First-principles data

- TiZr₂Sc₄O₁₂ (R3̄, No. 148): r2SCAN (remark: doubtful: it includes the strain energy of another functional's geometry) energy relative to the composition-weighted average of Sc₄Ti₃O₁₂ and Sc₄Zr₃O₁₂ in their R3̄ forms 22.12 meV/atom